DFT results

formula  case  functional  remark  result
cubic diamond (C)  ruthenium substitutional (RuC), charge 0  r²SCAN  such values missed their lab check  initial-state C 1s core-level shift (CLS) in binding energy vs. pristine bulk, mean over 4 atoms 1.8 Å from the defect centre -0.94 eV; initial-state C 1s core-level shift (CLS) in binding energy vs. pristine bulk, mean over 11 atoms 2.6 Å from the defect centre -0.02 eV; initial-state C 1s core-level shift (CLS) in binding energy vs. pristine bulk, mean over 4 atoms 3.0 Å from the defect centre 0.11 eV
4H-SiC  nitrogen-carbon pair (NC–CSi), 4H polytype, charge +1, on the Si site with 4 C at 1.88 to 1.89 Å and the C site with 4 Si at 1.88 to 1.90 Å  r²SCAN  such values missed their lab check  ΔEB(C 1s) w.r.t. perfect bulk (initial-state approx., 1 atom, 1.3 Å from defect center) 4.41 eV; initial-state ΔEB(C 1s), defective minus perfect crystal, for a single atom 2.1 Å from the defect centre (lower signed value of 2 site types there) 1.56 eV; initial-state C 1s core-level binding energy shift relative to the pristine crystal, averaged over 2 atoms at 2.1 Å from the defect center (higher value of 2 inequivalent site types at that distance) 1.63 eV; initial-state C 1s core-level shift (CLS) in binding energy vs. pristine bulk, mean over 2 atoms 3.8 Å from the defect centre 0.23 eV; initial-state C 1s core-level shift (CLS) in binding energy vs. pristine bulk, mean over 2 atoms 4.0 Å from the defect centre 0.16 eV